DFT results

r²SCAN+rVV10 gives taeniolite (KLiMg2Si4O10F2) a cell volume per atom of 11.6 Å³ per atom.